r²SCAN run on substitutional Re on the Ti site in amorphous TiB2, arithmetic mean over sites (remark: a learned potential made the glass) finished: electrons lost by Re according to Bader charge analysis = 0.16 e, Bader atomic volume of Re = 15.9 Å³, magnetic moment of the rhenium atom, m(Re) = 0 Bohr magnetons, nearest-neighbor distance of Re = 2.21 Å
r²SCAN run on Mo2N [I41/amd], interstitial rhenium (Re(i)) diffusion finished: net Bader charge of the Re atom in the transition state = -0.01 e, local magnetic moment on Re in the transition state = 0 Bohr magnetons, V_rel (saddle point) = 22.8 Å³, minimum Re-N distance at the transition state = 2.10 Å, minimum Re-Mo distance at the transition state = 2.28 Å